Computed values

- amorphous In-Ga-Zn oxide (In:Ga:Zn = 1:1:4), O atom (bonded to 1 Ga and 2 Zn; 3.11 Å from the defect) at interstitial H (charge -1; as a hydroxyl; nearest metals Zn at 2.2 Å, Zn at 2.4 Å, Zn at 2.4 Å, Ga at 2.6 Å and In at 2.9 Å): r2SCAN meta-GGA (remark: not checked against measurements; a learned potential made the glass; it may ionize in a larger cell; metals trap two of the electrons, and in HSE06 such forms are almost never as stable as charge +1; without the cell's charged background, about 0.2 eV higher per unit of positive charge; with the core hole its sign may differ) O 1s binding energy shift in the initial-state approximation, relative to the O mean in the pristine film -0.77 eV, ΔEB(O 1s, initial state) with respect to the same site in the defect-free cell -0.24 eV
- 4H-SiC [P63mc], Cr-for-Si substitution (CrSi), 4H polytype, charge -1, spin 3/2, on the quasi-cubic site of Si, about Cs symmetry, nucleus: Si with 4 C at 1.85 to 1.91 Å, 3.12 Å from the atom with the most spin, mean of 2 alike: HSE06 hybrid DFT (remark: the isotropic part lacks core polarization) eigenvalue of A(²⁹Si) closest to zero -9.11 MHz, median-magnitude eigenvalue of A(²⁹Si) -9.39 MHz, ²⁹Si A-tensor eigenvalue of greatest magnitude -11.4 MHz
- 2×1-reconstructed Si(100) with both atoms of each dimer terminated by one H apiece, reaction RuCpEt(CO)2 → Ru(C5H5)Et(CO)* + CO (RuCpEt(CO)2 = dicarbonyl(cyclopentadienyl)(ethyl)ruthenium), 1.18 nm² cell, gas at 10 Pa: transition-state theory on optB88-vdW//r²SCAN+rVV10 (remark: r2SCAN+rVV10 missed its lab check on sticking probabilities; a lower path may exist; with estimated vibrations) log10 of the net turnover frequency in s⁻¹ at 150 °C, neglecting competing reactions -18.7, log10 of the net turnover frequency in s⁻¹ at 250 °C, neglecting competing reactions -15.2, log10 of the net turnover frequency in s⁻¹ at 350 °C, neglecting competing reactions -12.8, log10 of the net turnover frequency in s⁻¹ at 450 °C, neglecting competing reactions -11.0
- H loss from cyclo[CH2CH2CH2CH2CH2CH]* to the surface, giving cyclo[CH2CH2CH2CH2CHCH]* + H*, on Ru(0001): r²SCAN+rVV10//rev-vdW-DF2 (remark: not checked against measurements) reaction energy with each species adsorbed separately -0.54 eV
- (CH3)3CNH2(ads) on Si-terminated WSi2(112), tetragonal phase: rev-vdW-DF2 (remark: this method missed its lab check) energy of adsorption (negative = exothermic) -1.41 eV, formation energy relative to CH4(g), NH3(g) and H2(g) 1.19 eV
- amorphous indium gallium zinc oxide with an atomic ratio of In:Ga:Zn = 4:1:1, Zn atom (bonded to 4 O at 1.92 to 2.01 Å), defect-free, quenched sample 1: r²SCAN with semicore states (remark: such values missed their lab check; a learned potential made the glass; the sign means little, as η is near 1) C_Q (e²qQ/h) of ⁶⁷Zn -15.7 MHz
- isolated He⁰–Mg⁰ atom pair, lowest electronic state found, head-on collision, by centre-of-mass energy: scalar-relativistic CCSD(T) (remark: not checked against measurements) distance of closest approach at 1 eV 1.827 angstrom, distance of closest approach at 3 eV 1.355 angstrom, distance of closest approach at 10 eV 1.020 angstrom, distance of closest approach at 30 eV 0.767 angstrom, distance of closest approach at 100 eV 0.4969 angstrom, distance of closest approach at 300 eV 0.2864 angstrom
- GaN [P63mc], wurtzite structure, under a constant hydrostatic pressure of 8 GPa: DFT (PBEsol) unit-cell edge length a 3.144 angstrom, c-axis lattice parameter 5.124 angstrom
- monoclinic HfO2 [P21/c], Mg on Hf's site, net spin 2 μB at charge +2 and 1 μB at charge +1: HISS (remark: the same atoms are lower as another defect; such values missed their lab check) effective vibrational energy ħΩ of the charge +2 state along the +2/+1 configuration coordinate 27 meV, structural relaxation energy of the q = +1 state from the atomic positions of the q = +2 state 1.47 eV, S (q = +1, from the q = +2 geometry) 45, effective vibrational energy ħΩ of the charge +1 state along the +2/+1 configuration coordinate 29 meV, full width at half maximum of the emission band at 0 K for electron capture at charge +2 0.55 eV
- fluorinated α-Al2O3(0001), with 5.1 terminal F and 5.1 bridging F per nm², recoil ejection of AlF from the surface, kick along the outward normal to the group AlF as a whole, which has 2 Al-O and 1 Al-F bonds to the surface and whose Al lies 1.61 Å below the highest atom, 1.37 nm² cell at 0 K, one trajectory after a recoil of 14.15 eV: r²SCAN molecular dynamics m(AlF) within the atomic spheres at t = 7.04 fs 0.00 μB, m(AlF) within the atomic spheres at t = 14.48 fs 0.00 μB, m(AlF) within the atomic spheres at t = 23.37 fs 0.00 μB, m(AlF) within the atomic spheres at t = 37.62 fs 0.37 μB, m(AlF) within the atomic spheres at t = 50.63 fs 0.35 μB, m(AlF) within the atomic spheres at t = 66.79 fs 0.32 μB
- reaction AlH2(hfac)* → AlH(hfac)* + H* on Al-terminated θ-CuAl2(001), hfac: hexafluoroacetylacetonate: rev-vdW-DF2 breaking Al-H bond distance at the TS 2.95 angstrom, imaginary frequency of the transition state (magnitude, rigid slab) 460 cm^-1, net atomic Bader charges summed over the adsorbate in the transition state -2.03 e, ΔE_ZPE‡ for the forward reaction -0.07 eV
- isolated Li⁰–Cl⁰ atom pair, lowest electronic state found, head-on collision, by centre-of-mass energy: scalar-relativistic PBE0 (remark: not checked against measurements) distance of closest approach at 1000 eV 0.2298 angstrom, distance of closest approach at 3000 eV 0.120 angstrom
- bare Mo(110) versus amorphous Al2O3 with 7.2 OH per nm², initial uptake of (cyclopentadienyl)indium with no inhibitor, precursor at 10 Pa: transition-state theory on rev-vdW-DF2//r²SCAN+rVV10 (no better than guessing on published processes) (remark: this method missed its lab check on sticking probabilities; first steps on ideal surfaces, not a film's selectivity; one patch of a glass that a learned potential made; the slab has a lower form; this approach missed its lab check on selectivity; uptake on Mo(110) may be too high) orders of magnitude by which uptake on Mo(110) is faster than on Al2O3 at 150 °C 2.8, orders of magnitude by which uptake on Mo(110) is faster than on Al2O3 at 250 °C 3.0, orders of magnitude by which uptake on Mo(110) is faster than on Al2O3 at 350 °C 3.1
- MnP-type PdSi [Pnma], r2SCAN structure, axes b < a < c: HSE06 + Boltzmann transport with a constant mean free path (remark: not checked against measurements) [ρ(B) − ρ(0)]/ρ(0) (orbital, B ⊥ J, mean of three axes, Bλ = 100 T nm) 1.4 %, [ρ(B) − ρ(0)]/ρ(0) (orbital, B ⊥ J, mean of three axes, Bλ = 1000 T nm) 30 %, three-axis-averaged longitudinal orbital magnetoresistance at Bλ = 100 T·nm 0.47 %, three-axis-averaged longitudinal orbital magnetoresistance at Bλ = 1000 T·nm 10 %
- gas-phase dissociative ionization e⁻ + Ru(allyl)I → RuI + allyl⁺ + 2 e⁻: B2GP-PLYP-D3(BJ)//ωB97X-D3(BJ) (remark: not checked against measurements) thermodynamic threshold energy at 0 K 11.25 eV
- Nb(110)/wz-Al0.67Sc0.33N(0001)/Nb(110) heterostructure under short-circuit conditions, 8 cation planes thick, ordered alloy with zigzag chains of the rarer cation, bcc Nb strained to fit the film, abrupt single-domain model: RPBE on r²SCAN+rVV10 geometries (remark: the same calculation in r2SCAN+rVV10 missed its lab check; the electrode is strained by up to 5.1%; includes any change in the interface's bonding) n-type Schottky barrier for P away from the electrode relative to P toward it -0.09 eV
- gaseous Cu(vtms)⁺, singlet, rearranged, cation of: (vinyltrimethylsilane)copper: ωB97X-D3(BJ) ZPVE 4.228 eV
- gaseous TiF2(NH2), name: amidodifluorotitanium: binary-encounter-Bethe (BEB) theory on Hartree-Fock orbitals with an ωB97M-V threshold (remark: not checked against measurements; Hartree-Fock's electronic state may differ from DFT's) total ionisation cross section σ_ion for 10 eV electrons 0.132 Å², total ionisation cross section σ_ion for 12 eV electrons 0.329 Å², total ionisation cross section σ_ion for 15 eV electrons 0.739 Å², total ionisation cross section σ_ion for 20 eV electrons 1.88 Å², total ionisation cross section σ_ion for 30 eV electrons 4.11 Å², total ionisation cross section σ_ion for 50 eV electrons 6.29 Å²
- SiH3* on Si-terminated NiSi2(111): r²SCAN+rVV10//rev-vdW-DF2 (remark: the same calculation in rev-vdW-DF2 missed its lab check) formation energy referenced to gas-phase SiH4 and H2 -0.75 eV
- gaseous AlCl(NEt2), name: chloro(diethylamido)aluminium: ωB97M-V without VV10//ωB97X-D3(BJ) dipole moment μ 2.73 D
- atomic Cl adsorbed on α-cristobalite SiO2(101) with 2.4 OSiMe3 and 2.4 OH per nm², coverage 0.61 per nm², reacted: on 1 Si, CH3 came loose from the slab, and in the surface 1 Si-C bond opened: ωB97M-V//r²SCAN+rVV10 (remark: not checked against measurements; one of several forms of this termination; other products may be lower) reactive adsorption energy E_ads vs. gas-phase adsorbate (more negative = stronger binding) -1.20 eV
- acidic Al–O hydrolysis (cluster: Al(OH)2(H2O)-OAl(OH)2(H2O), model for: Al2O3, etchant: aq. H3O⁺), 3 further explicit waters, etchant at 1 mol/L, hydrolysis: PBE0-D3(BJ)/SMD//B3LYP-D4 (remark: this method missed its lab check; the metal has fewer neighbors than in many solids, so may react far more easily than its film; the metal may hold too few waters; ωB97M-V's barriers on metals are below measured ones; forms with a further bridge, which can be much lower, were left out) ΔG‡ at 25 °C (maximum rise in G from the reactants or any prior minimum) 49.9 kJ mol⁻¹, log10(k_Eyring/s⁻¹) per bond at 25 °C with 1 mol/L etchant 4.0
- gas-phase reaction WCl5 + cyclo[OSiH2OSiH2OSiH2] → W(OSiH2OSiH2OSiH2Cl)Cl4, second reactant: a molecular model of a siloxane ring of three Si; surface modeled: silica: ωB97X-D3(BJ) (remark: the new group bends back onto the metal, which a surface may not allow; the bond is only partly broken in the product) r(W···Cl) in the product (cleaved bond) 2.69 angstrom, Mayer bond order of the broken W-Cl bond in the product 0.32, new W–O bond length in the product 1.83 angstrom, Mayer bond order (MBO) of the newly formed W–O bond in the product 1.19, new Si–Cl bond length in the product 2.11 angstrom, Mayer bond order (MBO) of the newly formed Si–Cl bond in the product 0.94
- wurtzite-structure Al0.75Sc0.25N containing 2.08 at.% calcium and 2.08 at.% silicon relative to total cations, stress-free, one quasi-random Al34Sc12SiCaN48 cell: r²SCAN+rVV10 (remark: not checked against measurements) cell parameter a 3.226 angstrom, c-axis lattice parameter 5.021 angstrom
- clean (001)-oriented C54 TiSi2 surface, surface Si atom (bonded to H, Si and 4 Ti; level with the adsorbate-free surface's top heavy atom) beside reacted HBr (split into Br (on Ti) and H (on Si and Ti)), coverage 0.64 per nm²: r²SCAN+rVV10 (remark: the thin slab distorts; the surface is metastable, as it has a lower form; other products may be lower) d_Si-H 1.66 angstrom, interatomic distance between bonded Si atoms 2.53 angstrom, minimum Si–Ti bond length 2.61 angstrom, distance from Si to its farthest bonded Ti neighbor 2.99 angstrom
- an O vacancy near the interface of amorphous HfO2 on amorphous InGaZnO4, 0.0 Å into the amorphous HfO2 from interface 1, at a site bonded to 2 Hf + 1 In + 1 Zn: HISS (remark: one site in one model; includes a wider rearrangement of the stack; not converged with the cell's size; a lower structure may be missing; the same calculation in HSE06 missed its lab check) effective electron correlation energy, U_eff, of the defect in charge state +1 -1.59 eV
- reaction in which HF2⁻, accompanied by NH4⁺, splits the Si–N bond of the silicon nitride model fragment Si(NH2)2F-NHSiH3 in an aqueous medium, 3 further explicit waters, etchant at 1 mol/L, its parts already together, associative path: r²SCAN-D4/SMD//B3LYP-D4 (remark: this method missed its lab check; the change with temperature is unreliable; probably overstates the barrier, as another protonated group would leave first; another path, with a much lower barrier, may be taken instead; ωB97M-V's Si-N barriers are far below those from measured etch rates) lg(k/s⁻¹) per bond from Eyring theory at 80 °C and c(preassociated etchant) = 1 mol/L 4.4
- CoSi2, A step (close-packed, with a square microfacet) on the (111) surface, fluorite structure, unreconstructed, terrace ending in a whole Si-Co-Si layer, one layer high, from the vicinal (113) surface with terraces 5.4 Å wide, lowest-energy edge termination in PBEsol at midway chemical potentials, whose least coordinated atom is Si with 5 neighbours, with 1 more Si atom per period than the crystal and its terraces would have, for the Si atom with 8 neighbours within 2.76 Å: DFT (PBEsol) z − z_bulk (z along the outward normal of the vicinal surface) 0.05 angstrom, average bond length change relative to bulk 0.3 %
- hexagonal Ti3SiC2 [P63/mmc], Al-for-Si substitution (AlSi): RPBE on r²SCAN geometries (remark: not checked against measurements) dissolution energy of Al with elemental bulk Al and Si as reference states 0.27 eV
- R3m-phase InGaZnO4 doped on the In site at Ta/(Ta + In) = 11.1 at.% (1.4×10²¹ Ta atoms/cm³), crystal with Ga and Zn in separate layers, periodic array of neutral dopants, at the undoped r2SCAN lattice, no spin-orbit coupling: LAK on r²SCAN geometries (remark: the same calculation in HSE06 missed its lab check; its carriers are neither clearly free nor bound) calculated dopant-induced band-gap change ΔEg between host-derived band edges -0.033 eV
- orthorhombic Hf0.5Zr0.5O2(100)/amorphous SiO2 stack, Zr atom (bonded to 7 O at 2.04 to 2.25 Å; 6.3 Å into the orthorhombic Hf0.5Zr0.5O2 from the interface) in a stack: r²SCAN ΔSCF on HSE06 geometries (remark: atoms' shifts narrowly missed their lab check; one small model of the interface; the alloy is an ordered stand-in) Zr 3d core-level shift relative to the mean binding energy inside orthorhombic Hf0.5Zr0.5O2 -0.01 eV
- amorphous Ga-Zn oxide (Ga:Zn = 5:1), O atom (bonded to 2 Ga and 1 Zn; to 3 Ga and 1 Zn without the defect; 2.51 Å from the defect) at an O vacancy holding two H (charge +2; as one H on metal and a hydroxyl; the missing O was bonded to 2 Ga and 2 Zn; nearest metals Ga at 1.8 Å, Zn at 2.2 Å, Ga at 2.3 Å, Zn at 2.5 Å and Ga at 3.2 Å): LAK on r²SCAN geometries (remark: such values missed their lab check; a learned potential made the glass) C_Q(¹⁷O) 5.10 MHz